Computed values

Pd2ZnIn2 (space group P4/mbm) | PET-OMAD-S (machine-learned potential) (remark: doubtful: it relaxed to a cell whose proportions differ from the given one's by over 8%) | C11 111.8 GPa | C12 140.8 GPa | C13 88.92 GPa | C33 150.1 GPa | C44 45.38 GPa
wolframite-type MgMoO4 (space group P2/c), (001) surface, 4.9 Å film | r²SCAN+rVV10 | VBM depth below vacuum 8.03 eV
MnCaCsCl6 (space group No. 5) | AM05 | highest spin magnetic moment among all atomic sites 3.634 μ_B
Ir2TaScCa, film with its surfaces parallel to the (100) planes, t ≈ 9 Å, outermost Ir atoms replaced with Cu | DFT-LDA (remark: doubtful) | electron work function 2.80 eV